Simulation summary

amorphous InGaZnO4 of low density (5.24 g/cm³), In atom (bonded to 6 O at 2.11 to 2.40 Å), defect-free, quenched sample 1
functional: r2SCAN with semicore states
remark: such values missed their lab check, which had only other elements; a learned potential made the glass; the sign means little, as η is near 1
¹¹⁵In quadrupole coupling C_Q (eQV_zz/h): -111 MHz